crystal & space group & functional & remark & excess enthalpy over a mechanical mixture of P6/mmm LuYIr6B4 and P6/mmm LuYIr6C4 [meV/atom] \\
\hline
LuYIr6BC3 & P-6m2, No. 187 & SCAN & doubtful: it includes the strain energy of another functional's geometry & -6.637 \\